Simulation summary

When NiGe(BO3)2 [R-3] is calculated with r²SCAN+U, the mean Ni Bader volume is 8.8 Å3, the mean Ge Bader volume is 5.9 Å3, the mean B Bader volume is 1.4 Å3 and the mean O Bader volume is 11.4 Å3.
When Pr5Ru19P12 [P-62m] is calculated with r2SCAN, the mean Pr Bader volume is 17.7 Å3, the mean Ru Bader volume is 15.5 Å3 and the mean P Bader volume is 13.9 Å3.
When orthorhombic MgRu6V5 [Immm, #71] is calculated with r2SCAN, the mean Mg Bader volume is 4.6 Å3, the mean V Bader volume is 9.4 Å3 and the mean Ru Bader volume is 18.4 Å3.
We ran r2SCAN on monoclinic Co2Si4Zr3 [C2/m, #12] and found that its mean Zr Bader volume is 13.9 Å3, its mean Co Bader volume is 13.7 Å3 and its mean Si Bader volume is 17.2 Å3.
We ran r²SCAN+rVV10 on orthorhombic As2BaHgSr [Cmc21, #36] and found that its mean Ba Bader volume is 29.7 Å3, its mean Sr Bader volume is 19.4 Å3, its mean Hg Bader volume is 27.6 Å3 and its mean As Bader volume is 36.4 Å3.
When LaNi2P4 [I4/mmm] is calculated with r2SCAN, the mean La Bader volume is 21.6 Å3, the mean Ni Bader volume is 12.8 Å3 and the mean P Bader volume is 17.3 Å3.
When NbVAu [Cm] is calculated with r2SCAN, the mean Nb Bader volume is 15.6 Å3, the mean V Bader volume is 12.0 Å3 and the mean Au Bader volume is 21.3 Å3.
When triclinic CsI6In2Pu [P1, #1] is calculated with r²SCAN+U, the mean Cs Bader volume is 42.4 Å3, the mean In Bader volume is 33.9 Å3, the mean Pu Bader volume is 23.5 Å3 and the mean I Bader volume is 55.6 Å3.
When tetragonal F3OV [P41, #76] is calculated with r2SCAN, the mean V Bader volume is 6.6 Å3, the mean O Bader volume is 14.7 Å3 and the mean F Bader volume is 13.4 Å3.
When orthorhombic CoCrHf [Imma, #74] is calculated with r2SCAN, the mean Hf Bader volume is 14.3 Å3, the mean Cr Bader volume is 13.4 Å3 and the mean Co Bader volume is 15.6 Å3.
When triclinic Fe2LaMgO6 [P1, #1] is calculated with r²SCAN+U, the mean La Bader volume is 16.9 Å3, the mean Mg Bader volume is 5.2 Å3, the mean Fe Bader volume is 7.1 Å3 and the mean O Bader volume is 12.4 Å3.
We ran r2SCAN on orthorhombic CuPtZr2 [Amm2, #38] and found that its mean Zr Bader volume is 14.7 Å3, its mean Pt Bader volume is 25.4 Å3 and its mean Cu Bader volume is 18.9 Å3.
When trigonal BiGeO6Ti [P-31c, #163] is calculated with r2SCAN, the mean Bi Bader volume is 15.6 Å3, the mean Ti Bader volume is 6.8 Å3, the mean Ge Bader volume is 6.0 Å3 and the mean O Bader volume is 12.7 Å3.
When triclinic CsHI3 [P-1, #2] is calculated with r²SCAN+rVV10, the mean Cs Bader volume is 39.8 Å3, the mean H Bader volume is 5.8 Å3 and the mean I Bader volume is 50.7 Å3.
When monoclinic CdNa2S4Th [P2/m, #10] is calculated with r2SCAN, the mean Na Bader volume is 9.4 Å3, the mean Cd Bader volume is 17.4 Å3, the mean Th Bader volume is 20.5 Å3 and the mean S Bader volume is 32.2 Å3.
We ran r2SCAN on Li2AgSn [F-43m] and found that its mean Li Bader volume is 3.8 Å3, its mean Ag Bader volume is 27.9 Å3 and its mean Sn Bader volume is 34.5 Å3.